Simulation summary

- Mg4Pt2Ga3, (100) film, about 14 Å thick (on the ordered crystal's own axes), with Al for the outermost Mg: SCAN+rVV10 workfunction 4.3 eV
- Nb5Ru3 [P4/mmm], neutral Nb vacancy (site 3 of 3), 32-atom cell: DFT-HSE06 electronic density of states near the Fermi level (within about 0.4 eV) 0.688 states/eV per atom
- Pt7Sn3 [C2/m]: PET-OMat-S (machine-learned potential) mean atomic volume 17 Å³/atom
- Au2Al [I41/amd], (001) surface, film thickness 5.7 Å: v2-sregTM workfunction 4.8 eV
- GeSi5C5Sn [Pm]: DFT-HSE06 electronic density of states near the Fermi level (within about 0.4 eV) 0.059 states/eV per atom
- Y3Cu [P4/mmm], (110) surface, 9.8 Å film: DFT-r2SCAN workfunction 2.9 eV
- Ge3C2 [Imm2]: DFT-HSE06 (remark: doubtful: it includes the strain energy of another functional's geometry) enthalpy of formation 0.5 eV atom⁻¹
- rock-salt SrO [Fm-3m], Ce substituting for Sr, 1 in 16: DFT-PBEsol (remark: doubtful: the moment doesn't fit the electron count, so bands are partly filled on this k-mesh) total magnetic moment per cell 1.78 Bohr magnetons, maximum site-projected spin moment 0.924 Bohr magnetons